DFT results

| Formula | Space group | Theory | Remark | E_mix (ref. CsScS2 and RbScS2, both R3m) [meV/atom] |
|---|---|---|---|---|
| CsRb3Sc4S8 | R3m, rhombohedral | SG4 | doubtful: it includes the strain energy of another functional's geometry | 3.351 |